Formula & Space group & System & Theory & Result \\
\hline
Pt6Co5Mo & No. 71 & under an applied pressure of 2 GPa & DFT-PBEsol & near-Fermi-level density of states (DOS, window half-width ≈ 0.4 eV) 1.140 states/eV per atom; spin polarization near the Fermi level -52.27 %; largest single-site spin moment (m_max) 1.838 Bohr magnetons \\
Si4CSn2Ge & No. 1 & ordered, space group Cm, 100% unlike pairs & DFT-HSE06 & near-Fermi-level density of states (DOS, window half-width ≈ 0.4 eV) 0.135 states/eV per atom \\
Co6Mn5Ge & No. 71 & uniaxially strained by +2% along [001] & DFT-PBEsol & near-Fermi-level density of states (DOS, window half-width ≈ 0.4 eV) 0.670 states/eV per atom; spin polarization near the Fermi level 77.24 %; largest single-site spin moment (m_max) 2.805 Bohr magnetons; strain energy per atom 4.301 meV atom⁻¹; axial stress under uniaxial loading (tensile positive) 6.091 GPa \\
AlZnCo2Rh2Ti2 & No. 99 & - & DFT-PBEsol & near-Fermi-level density of states (DOS, window half-width ≈ 0.4 eV) 0.472 states/eV per atom; spin polarization near the Fermi level 14.94 %; largest single-site spin moment (m_max) 0.491 Bohr magnetons; energy relative to the ordered P-4m2 structure -21.72 meV atom⁻¹ \\
NbZrSe3Te & No. 6 & - & HSE12s & near-Fermi-level density of states (DOS, window half-width ≈ 0.4 eV) 0.422 states/eV per atom \\
Ni2Al & Pnma & on the lattice of Pd2Al & DFT-PBEsol & near-Fermi-level density of states (DOS, window half-width ≈ 0.4 eV) 0.864 states/eV per atom \\
Sn4SeS3Te4 & No. 8 & - & mBEEF & near-Fermi-level density of states (DOS, window half-width ≈ 0.4 eV) 0.166 states/eV per atom \\
Nb3TiS8 & No. 164 & -2% isotropic strain within the (0001) plane & HSE06+D3(BJ) & near-Fermi-level density of states (DOS, window half-width ≈ 0.4 eV) 0.300 states/eV per atom \\
Zr8Ru3Zn & P4/mmm & - & DFT (LDA) & near-Fermi-level density of states (DOS, window half-width ≈ 0.4 eV) 0.864 states/eV per atom \\
Ni12AlP3 & P4/mmm & -1.6% biaxial strain in the (100) plane & r²SCAN+rVV10 & near-Fermi-level density of states (DOS, window half-width ≈ 0.4 eV) 0.714 states/eV per atom \\
Al4NiCoRu2 & No. 71 & - & DFT-r2SCAN & near-Fermi-level density of states (DOS, window half-width ≈ 0.4 eV) 0.331 states/eV per atom; relative energy vs. the P4/mmm ordering with 100% heteroatomic pairs 5.615 meV atom⁻¹ \\
Ag2Sn2SiGeSe8 & C2 & - & DFT-HSE06 & near-Fermi-level density of states (DOS, window half-width ≈ 0.4 eV) 0.351 states/eV per atom \\
Ag2Ni4Mg5Li7 & No. 8 & +1% isotropic strain within the (001) plane & SOGGA11 & near-Fermi-level density of states (DOS, window half-width ≈ 0.4 eV) 0.447 states/eV per atom \\
PtLa2 & No. 62 & - & DFT-r2SCAN & near-Fermi-level density of states (DOS, window half-width ≈ 0.4 eV) 0.949 states/eV per atom \\
TaMo2VSe8 & No. 156 & - & rev-vdW-DF2 & near-Fermi-level density of states (DOS, window half-width ≈ 0.4 eV) 0.327 states/eV per atom; spin polarization near the Fermi level -9.52 %; largest single-site spin moment (m_max) 0.858 Bohr magnetons \\
HgPbSn4Se6 & No. 12 & - & DFT-PBEsol & near-Fermi-level density of states (DOS, window half-width ≈ 0.4 eV) 0.274 states/eV per atom \\